First-principles data

Formula, System, Functional, Remark, Leaving-group distance d(Ga–O_lg) at the attacked Ga [angstrom], Ga–N distance (attacked atom to the molecule's N) [angstrom], r(N_mol···H_transferred) [angstrom], Distance between the leaving O and the transferred H [angstrom]
InGaZnO₄ glass, "reaction Ga-O + NH3 → Ga-NH2 + H-O of one molecule with one Ga-O bond, single Ga–O bond (1.91 Å) selected for a low-lying transition state, with the Ga under attack coordinated by 5 O and the leaving O coordinated by 2 Ga + 1 In, angles to the bond 104° and 105°, product state", r2SCAN+rVV10, a learned potential made the glass; other bonds change too, 2.82, 2.01, 3.63, 0.99